First-principles data

## Pt3S2Se4 in P3m1, substitutional bromine impurity at the sulfur site (Br_S) (site 2 of 2), 1 in 8
PBE+D3(BJ) results
lattice constant a: 3.717 Å
lattice constant c: 14.49 Å
mean distance from the doped site to its 3 nearest neighbours: 2.641 Å
change in volume per atom: 2.072 %

## MgCd3Zn4O8 in P3m1, neutral Cd vacancy, 32-atom cell
DFT (PBEsol) results
remark: doubtful: the moment doesn't fit the electron count, so bands are partly filled on this k-mesh
net spin moment of the cell: 1.849 μB
largest spin moment on one atom: 0.329 μB

## TiBi2AlO6(11-20) surface in R-3, 11.1 Å film
DFT (PBEsol) results
ionization energy: 4.7 eV

## TiVGeSi3(100) surface in C2, 6.3 Å film
DFT (PBE) results
mean distance to the nearest neighbour: 2.522 Å
distance between the film's outermost nuclei: 4.486 Å
shortest distance between two atoms: 2.430 Å

## BaSrMg2, (010) film, about 8 Å thick (on the ordered crystal's own axes), with La for the outermost Ba
DFT (PBE) results
mean distance to the nearest neighbour: 3.346 Å
height between the outermost atoms: 6.224 Å
distance from a replaced site to the nearest atom of the rest of the film: 3.228 Å

## Cu3Au-type Pd3Sn, neutral palladium vacancy (V_Pd), 32-atom cell
DFT-LDA results
calculated gap between filled and empty levels: 0.000 eV

## Cr2CO in P-6m2
PET-MAD-S 1.6 (machine-learned potential) results
bulk modulus: 289 GPa

## Pb3Hf3N8 in Imm2, substitutional carbon impurity at the nitrogen site (C_N) (site 4 of 4), 1 in 16
DFT (PBE) results
remark: doubtful
net spin moment of the cell: 0.444 μB
largest spin moment on one atom: 0.128 μB

## Ir2PtNiSi4 in Pm, neutral silicon vacancy (V_Si) (site 3 of 4), 32-atom cell
DFT (PBE) results
density of states within about 0.4 eV of the Fermi level: 0.302 states/eV per atom

## Ga2Al2AsSb3 in Cm
DFT (PBEsol) results
lattice constant a: 14.10 Å
lattice constant b: 4.260 Å
lattice constant c: 7.362 Å
density: 4.836 g/cm³
mean distance to the nearest neighbour: 2.554 Å
β of the conventional cell: 100.2 °

## B1 MgSe(001) surface, 13.6 Å film
GLLB-SC results
calculated smallest direct gap: 4.445 eV
measured: bulk MgSe (zinc blende, F-43m): band gap = 4.05 eV (300 K)

## tetragonal BiOI, substitutional titanium impurity at the bismuth site (Ti_Bi), 1 in 8
DFT-LDA results
substitution energy: -2.7 eV

## Al2GaP2As in Imm2, (010) surface, 11.7 Å film
DFT (PBE) results
ionization energy: 5.4 eV

## HfWO5 in Cc
DFT-LDA results
remark: doubtful
hole mass (harmonic mean over directions): 2.784 m_e

## Y2O3(010) surface in Pbcn, 11.6 Å film
rSCAN results
ionization energy: 5.7 eV

## ilmenite MgSnO3(0001) surface, 4.8 Å film
DFT (PBE) results
ionization energy: 5.6 eV